compound & space group & system & method & remark & volume [Å³/atom] \\
\hline
AlGa & R$\bar{3}$m, rhombohedral & - & vdW-DF3-opt2 & - & 17.3 \\
SrGa$_{3}$Si & I4mm, tetragonal & - & BLYP & - & 23.3 \\
IrPS & P2$_{1}$3, cubic & - & r2SCAN & - & 15.2 \\
CaAlSiN$_{3}$ & P2$_{1}$, monoclinic & - & PBEsol & - & 11.7 \\
Ti$_{6}$Ga$_{2}$O & P$\bar{3}$m1, trigonal & - & HISS & - & 14.4 \\
AlSeAt & C2/m, monoclinic & - & r2SCAN+D3(BJ) & - & 33.8 \\
Rb$_{2}$SiH$_{6}$ & Fm$\bar{3}$m, cubic & - & LDA & - & 13.3 \\
CaMg2Ag4 & I4/mmm & - & vdW-DF2 & - & 22.2 \\
CaMg$_{5}$P$_{4}$ & P$\bar{3}$m1, trigonal & +2.4% biaxial strain parallel to (0001) & SevenNet-l3i5+D3(BJ) (machine-learned potential) & - & 20.3 \\
Ba$_{2}$PbSiSe$_{6}$ & C2, monoclinic & - & PBEsol & - & 30.1 \\
CrAl & Pm$\bar{3}$m, cubic & - & HSE06 & not the ground state & 14.1 \\
MgYZn$_{2}$Pb & I$\bar{4}$m2, tetragonal & - & r2SCAN+SOC & - & 21.5 \\
K2PdPt2Te4 & Fmmm & - & r2SCAN & - & 31.6 \\
TiF & R$\bar{3}$m, rhombohedral & - & HSE06+D3(BJ) & - & 12.5 \\
SnGeSSe & Pmmn, orthorhombic & under 1 GPa & HSE06 & doubtful: it relaxed to a cell whose proportions differ from the given one's by over 8% & 24.1 \\
wurtzite SiGe & - & -1.2% biaxial strain parallel to (0001) & MS1 & - & 20.8 \\